Computed values

Crystal & Space group & Theory & Density of states within about 0.2 eV of the Fermi level [states/eV per atom] & Mean Fermi velocity [10⁵ m/s] \\
\hline
copper gallium telluride CuGaTe2 & R-3m & RPBE & 0.611 & 6.888 \\